r²SCAN, quasi-harmonic to first order run on hexagonal ordered Ta0.25Nb0.75BeB in P-6m2 finished: α_c (300 K, r²SCAN) = 6.2 ×10⁻⁶ K⁻¹